Calculated properties

* MoMnCo₂ (P4/mmm), neutral missing Mo atom, 32-atom simulation cell, with respect to the elemental phases: PBEsol defect formation energy 3.00 eV